The (100) surface of tetragonal GaAl₄N₅ (I4̄) (13.9-Å-thick slab) was studied in HSE06, where its CBM depth below vacuum equals 4.49 eV. Within PBEsol, the (100) surface of orthorhombic TiVO₄ (Pmma) (5.7-Å-thick slab) is found to have an electronic density of states near the Fermi level (within about 0.2 eV) of 0.188 states/eV per atom and a spin polarization near the Fermi level of 73.02 %. Within HSE06, a neutral Sc-site vacancy in tetragonal ScPt₂Ag (I4/mmm) (32-atom host supercell) is found to have an electronic density of states near the Fermi level (within about 0.4 eV) of 0.279 states/eV per atom. triclinic Cr₃AgO₈ (P1̄) was studied in r²SCAN, where its cell length a equals 5.034 Å, its length of lattice vector b equals 5.034 Å and its lattice parameter c equals 6.891 Å. Na substituting for Mo in beta-MoB2 (R-3m) (1 in 8) was studied in PBEsol, where its energy of substitution equals 3.82 eV. Within optB88-vdW, a neutral Hf vacancy in HfTiSi (P31m) (27-atom cell, from the pure elements) (remark: doubtful: it includes the strain energy of another functional's geometry) is found to have a ΔE_f of 4.29 eV. The (110) surface of tetragonal Ca₅AuZn₄ (P4/mmm) (7.6-Å-thick slab) was studied in SG4, where its workfunction equals 2.91 eV. A sheet of TaSn2PtSe8 (Pm) (2 layers) was studied in r2SCAN+D3(BJ), where its average distance from each atom to its closest neighbor equals 2.585 Å, its thickness t measured between outermost atomic centres equals 9.463 Å and its average interlayer spacing equals 6.107 Å.